MoZnO2 (R-3m) | HSE06 hybrid DFT | theoretical electronic band gap 0.00 eV